First-principles data

Within r²SCAN+D3(BJ)-ATM, the Bi$_\text{Te}$ defect (site 2 of 2) in CaIn$_{2}$Te$_{4}$ in Cccm (1 in every 16 substituted) is found to have a calculated widest gap near the Fermi level of 0.501 eV and a calculated gap between filled and empty levels of 0.501 eV.